First-principles data

Crystal; Symmetry; System; Method; Remark; Result
Ta₂CrCo₂₀B₆; Fm3̄m, cubic; -; DFT (r2SCAN); -; "theoretical density 9.64 g/cm^3; E_hull (compound itself excluded from the hull) 24 meV per atom; crystal binding energy relative to isolated atoms 5.41 eV atom⁻¹; DOS at EF 0.79 per eV per atom"
DySBr; Pmmn, orthorhombic; -; an independent-particle absorption spectrum (r2SCAN+rVV10, shifted to HSE06's gap); 4f levels left out; "computed absorption onset relative to the band gap 0.48 eV; optical anisotropy Δn (589 nm) 0.153; refractive index at 589 nm 2.21"
Hf₄C₃Br₂; P3̄m1, trigonal; -; DFT (r2SCAN); -; ΔEf -1.2 eV atom⁻¹
Mg₂ZnS₃; Cmc2₁, orthorhombic; -; r2SCAN, of the electrons alone, at long wavelengths; -; "birefringence Δn 0.026; optical index n 2.055"
Al2GeTe; I-42d; temperature: 300; Boltzmann equation in PET-MAD, on a structure that the potential relaxed and DFT didn't; -; "average lattice thermal conductivity at 300 K from the Boltzmann transport equation with a machine-learned potential 26.15 W/(m K); lattice thermal conductivity along the most conductive direction at 300 K from the Boltzmann transport equation with a machine-learned potential 26.81 W/(m K); MLIP-BTE phonon thermal conductivity at 300 K, minimised over all directions 24.81 W/(m K); ratio of κL along the most conductive direction to that along the least conductive at 300 K (Boltzmann transport, ML interatomic potential) 1.08; orientation-averaged phonon thermal conductivity at 300 K excluding phonon-isotope scattering (BTE with MLIP force constants) 27.65 W/(m K); average phonon linewidth-to-frequency ratio at 300 K from the Boltzmann transport equation with a machine-learned interatomic potential 0.67 %"
NaAu3Ga4S8; P2; -; r2SCANh, of the electrons alone, at long wavelengths; -; "birefringence Δn 0.251; optical index n 2.398"
ordered BeTe₀.₈Se₀.₂; Imm2, orthorhombic; -; r2SCAN+rVV10; -; ΔEf -0.5 eV atom⁻¹
ordered GeTe₀.₈₇₅Se₀.₁₂₅; R3m, rhombohedral; -; r2SCAN+D4 with independent particles and HSE06's gap, at long wavelengths; -; "Δn(ω→0) in the IPA 0.462; independent-particle refractive index in the long-wavelength limit 5.26"